crystal; case; theory; remark; ¹⁷O quadrupole coupling constant (C_Q) [MHz]; electric-field-gradient (EFG) asymmetry η
low-density a-InGaZnO₄ model with ρ = 5.53 g·cm⁻³; O atom (bonded to 1 In, 1 Ga and 1 Zn at 1.82 to 2.05 Å), defect-free, quenched sample 2; r2SCAN meta-GGA; "such values missed their lab check; a learned potential made the glass"; 4.62; 0.43